Simulation summary

Q: What does r²SCAN+D3(BJ) give for HgP$_2$ (P6$_3$/mmc, no. 194)?
A: The E$_f$ is 0.0 eV atom⁻¹.

Task: estimate the r²SCAN result for Cr$_5$Cu (Cmmm, no. 65).
Answer: volumetric mass density 7.864 g/cm3, average nearest-neighbor distance 2.431 Å, a-axis lattice constant 3.973 Å, lattice constant b 11.87 Å, unit-cell parameter c 2.896 Å and avg. 1NN shell distance (Cr site) 2.596 Å

Task: estimate the r²SCAN result for θ-Al$_2$Cu (I4/mcm, no. 140).
Answer: near-Fermi-level density of states (DOS, window half-width ≈ 0.4 eV) 0.319 states/eV per atom, orientationally averaged unscreened plasma frequency 8.663 eV, Drude ħω_p (ab-plane component) 8.447 eV, Drude ħω_p (c-axis component) 9.081 eV, direction-averaged ρλ 7.958 10⁻¹⁶ Ω m² and bulk resistivity × MFP, basal plane 8.615 10⁻¹⁶ Ω m²

Task: estimate the PET-OMat-S (machine-learned potential) result for TaAlCo$_4$ (F-43m, no. 216).
Answer: longitudinal sound speed in the polycrystalline material 5.566 km/s, transverse sound velocity v$_t$ of the polycrystalline aggregate 2.766 km/s and Θ$_D$ (elastic) 401.8 K

Task: estimate the PET-OMat-S (machine-learned potential) result for MoZr$_2$TiN$_4$ (Pmm2, no. 25).
Answer: lowest ω$_{opt}$(Γ) (< 0 if imaginary) -178.9 cm⁻¹

Task: estimate the HSE result for CaMg$_3$Au$_4$ (P4/mmm, no. 123).
Answer: E$_f$ -0.6 eV atom⁻¹

Q: What does GGA-PBEsol give for Cs2HfF6 (P-3m1)?
A: The lowest ω$_{opt}$(Γ) (< 0 if imaginary) is 51.16 cm⁻¹, the average high-frequency dielectric constant is 2.354, the long-wavelength index of refraction (isotropic average) is 1.534 and the linear birefringence (e-ray index minus o-ray index) is -0.026.

Q: What does HSE give for LaFeF$_6$ (Fm-3m, no. 225) (-1.6% biaxial strain in the (110) plane)?
A: The volumetric mass density is 3.356 g/cm3, the average nearest-neighbor distance is 1.970 Å, the min. Fe–1NN distance is 1.909 Å, the longest Fe–neighbour distance in the first coordination sphere is 1.936 Å and the out-of-plane strain normal to (110) is 1.577 %.

Q: What does PBEsol+D3(BJ) give for Mg$_2$SnSiN$_4$ (I-42m, no. 121)?
A: The effective mass of electrons is 0.31 mₑ.

Task: estimate the HSE result for Ti$_2$PtPd (Cmmm, no. 65).
Answer: computed E$_{gap}$ 0.0 eV

Q: What does HSE give for Zn$_2$CdHgS$_3$Se (Pm, no. 6) (-1.2% biaxial strain in the (001) plane) (remark: without LO-TO splitting)?
A: The highest Γ-point phonon frequency is 316 cm⁻¹.

Task: estimate the DFT-LDA result for Mg$_2$InBi (P4/mmm, no. 123).
Answer: atomic volume 24 A^3/atom

Task: estimate the GAM result for YSc$_2$Rh$_3$Ni$_6$ (C2/m, no. 12).
Answer: total magnetic moment per atom 0.3 μ_B/atom

Q: What does GGA-PBEsol give for Cs$_2$Li$_4$BrCl$_5$ (I-42m, no. 121)?
A: The E$_f$ is -1.9 eV atom⁻¹.

Q: What does HSE12s give for Nb$_4$W (P-1, no. 2)?
A: The computed E$_{gap}$ is 0.0 eV.

Task: estimate the HSE result for InGa$_5$ScSb$_7$ (R3m, no. 160).
Answer: computed E$_{gap}$ 0.7 eV